Computed values

## Cl₄CsPdRb in Pmmm
DFT-PBEsol results
volume: 33.8 Å³ per atom

## AgAlSn in F4̄3m, cell parameters taken from PtAlSn
DFT-HSE06 results
density of states within about 0.2 eV of the Fermi level: 0.230 states/eV per atom
mean Fermi velocity: 12.69 10⁵ m/s

## GeHfO₈Zr₂ in P4̄2m
vdW-DF3-opt2 results
computed smallest direct gap: 3.888 eV

## Mg3PtAl3Ge2 in P-62m
PET-OMAD-S (machine-learned potential) results
remark: without LO-TO splitting
highest zone-center phonon: 344 cm⁻¹

## Ag₂AlBaS₄ in I222
PET-OMAD-S (machine-learned potential) results
shear modulus (Hill average): 24.47 GPa
Young's modulus (Hill average): 64.02 GPa
Poisson's ratio (Hill average): 0.308
longitudinal speed of sound in a polycrystal: 4.300 km/s
transverse speed of sound in a polycrystal: 2.264 km/s
elastic Debye temperature: 268.6 K

## Au₂SrTe₂ in I4/mmm
PET-OMAD-S (machine-learned potential) results
volume: 25.9 Å³ per atom

## C₄Mo₃W in P6̄m2
PET-OMAD-S (machine-learned potential) results
formation energy: -0.23 eV per atom

## IrNbP in P6̄2m
vdW-DF3-opt1 results
density of states within about 0.2 eV of the Fermi level: 0.710 states/eV per atom

## WNi3In2 in P4/mmm
HSEsol results
density of states within about 0.2 eV of the Fermi level: 0.433 states/eV per atom

## Ba3La in Cmmm, on the lattice of Ba3Sr
DFT-r2SCAN results
density of states within about 0.2 eV of the Fermi level: 1.566 states/eV per atom
mean Fermi velocity: 2.188 10⁵ m/s
Drude plasma energy (mean over directions): 1.942 eV
resistivity times mean free path, ρλ (mean over directions): 35.78 10⁻¹⁶ Ω m²

## CdHg₂SSeTe in P2₁
PET-OMAD-S (machine-learned potential) results
shear modulus (Hill average): 13.76 GPa
Young's modulus (Hill average): 37.73 GPa
highest zone-centre vibration of the computed cell: 264.3 cm⁻¹
energy of mixing from CdHg2S2Se and CdHg2Te2Se in the Cmc21 structure: 5.899 meV/atom
Poisson's ratio (Hill average): 0.371
longitudinal speed of sound in a polycrystal: 3.065 km/s

## ZnRh2In in Fm-3m
TM results
density of states within about 0.2 eV of the Fermi level: 0.321 states/eV per atom

## CsF₃O₃Rb₂W in R3
mBEEF results
electron effective mass: 3.30 electron masses

## K₂PbSb₂ in Ibam
DFT-PBEsol results
lowest optical phonon at the zone centre (negative if imaginary): 29.15 cm⁻¹

## Cd₃MnSe₄ in P4̄2m
N12 results
remark: doubtful: it includes the strain energy of another functional's geometry
formation energy: -0.42 eV per atom

## CGe₄Sn in P3m1
DFT-r2SCAN results
density of states within about 0.2 eV of the Fermi level: 0.160 states/eV per atom